DFT results

W3MoC2Si2 in P3m1 | MS0 | volume per atom: 12.7 Å³/atom
SrCdZnSi2 in I-4m2 | DFT-HSE06 | volume per atom: 21.1 Å³/atom
Sr2Sb2O2S3 in C2/m | BEEF-vdW | volume per atom: 22.8 Å³/atom
LaPdGaSn in R3m | DFT-r2SCAN | volume per atom: 23.5 Å³/atom